## copper diphosphide (CuP2) in P21/c, #14
r²SCAN results
net spin moment: 0.00 μB/atom